Simulation summary

At the r2SCAN level, P≡Si3 in place of •Si≡Si3 near the (001) Si/Si2N2O interface (1.0 Å from interface 2 on the Si side) (remark: one site in one model; shallow levels aren't counted) shows a Fermi-level-independent charge state within the band gap of Si of 0.00 e.
At the r2SCAN level, interstitial O near the interface of HfO2/SiO2 on Si(001) (0.6 Å into the Si from interface 1, the upper (001) face of Si against SiO2, bonded to 2 Si at charge 0) (remark: one site in one model; shallow levels aren't counted; the defect moves or rebonds away from this site) shows a Fermi-level-independent charge state within the band gap of Si of 0.00 e.
At the r2SCAN level, a regular Si atom (as a self-trapping site) near the interface of SiO2 on Si(001) (model 2) (z = 2.2 Å into a-SiO2 (z = 0 at interface 2), bonding neighbors: 4 O) (remark: one site in one model; shallow levels aren't counted) shows a Fermi-level-independent charge state within the band gap of Si of 0.00 e.
According to HSE06, a near-interface Si dangling bond (back bonds to two Si, one O) with H added, Hf0.5Zr0.5O2/SiO2 on Si(001) (0.5 Å deep in Si, interface 4, bottom Si(001)/SiO2 interface) (remark: one site in one model; shallow levels aren't counted; a lower structure may be missing) has a Fermi-level-independent charge state within the band gap of Si of 0.00 e.
According to HISS, Sn-for-Si substitution near the Si4O5N2/Si(001) interface (a-Si4O5N2 side, 1.2 Å from interface 2, local coordination 1 N + 3 O) (remark: one site in one model; shallow levels aren't counted; includes a wider rearrangement of the stack) has a Fermi-level-independent charge state within the band gap of Si of 0.00 e.
According to TASK, B on Si's site with added H near the interface of Si3N4 on Si(001) (9.3 Å into the Si from interface 1) (remark: one site in one model; shallow levels aren't counted) has a Fermi-level-independent charge state within the band gap of Si of 0.00 e.
According to HISS, Si_3≡Si• + CH3 near the HfO2/Si(001) interface (interface 1 (HfO2 on the upper Si(001) face), 0.6 Å into the Si) (remark: one site in one model; shallow levels aren't counted; a lower structure may be missing; its depth differs with its charge) has a Fermi-level-independent charge state within the band gap of Si of 0.00 e.